Co3Mn2VGe3 in Pnma, #62, (100) surface plane by r2SCAN → work function 3.9 eV
BeLu2O4 in Pnma, #62 by r2SCAN → bulk modulus 135 GPa
Ac2Te3S2 in Cmmm, #65 by r2SCAN → density 6.99 g/cm³, energy above competing phases 29 meV/atom, cohesive energy 4.51 eV/atom, states at Fermi level 0.16 per eV per atom
Re2Mg5H12 in R-3m, #166 by Meep, on r2SCAN with the gap of HSE06 → efficiency of a flat lens's zone at 633 nm 50 %
Al2AuCuTe4 in I-42m, #121 by r2SCAN+rVV10 → volume 28 Å³ per atom
Tc8RhGe in Amm2 by r2SCAN → formation energy -0.1 eV per atom
LiBO2 in R-3m, #166 by r2SCAN → formation energy -2.3 eV per atom; vs observed: LiBO2 (P21/c): formation enthalpy = -1032.2 kJ/mol (298.15 K)
Si20BC18N in Pmm2, #25 by r2SCAN → density 3.21 g/cm³, energy above competing phases 38 meV/atom, cohesive energy 6.34 eV/atom
Nb2Mo2C3 in C2/c by r2SCAN → volume 12 Å³ per atom
Re4Mo3W in Pm, #6 by r2SCAN → bulk modulus 332 GPa
Sc2NaAsS2 in R-3m, #166 by r2SCAN → bulk modulus 62 GPa
wurtz-stannite MgCu2SiSe4 by DD-RSH-CAM with spin-orbit coupling → calculated band gap 2.7 eV